DFT results

- Si(111) with a full layer of F, one on each top Si atom, etch step (*Si)3Si• + CH3Cl(g) → (*Si)3SiCl + CH3(g) (the dangling bond taking Cl from CH3Cl), in-plane supercell area: 1.15 nm2: HSE06-D3(BJ)//r²SCAN+rVV10 with a ωB97M-V cluster correction (remark: not checked against measurements) adsorption energy of the reactant in the initial state, negative when bound -0.32 eV, reaction energy from the separated reactants to the separated products -0.49 eV, energy change from the separated reactants to the products as adsorbed, desorption not included -0.58 eV, desorption energy of the volatile product 0.10 eV
- SiO₂(101) surface (α-cristobalite) bearing 4.9 OH/nm² as single silanols, reaction O-H* + HfI4 → O-HfI3* + HI (first ligand exchange), 1.63 nm² simulation cell: RPBE//r²SCAN+rVV10 (remark: not checked against measurements) ΔE_ads before reaction (negative if bound) 0.18 eV, reaction energy from separated reactants to separated products 0.02 eV, ΔE_rxn from the separated reactants to the separated products, at the most favourable site found 0.19 eV, E_rxn with the gaseous product still adsorbed, relative to the separated reactants 0.11 eV, desorption energy of the gas-phase product -0.09 eV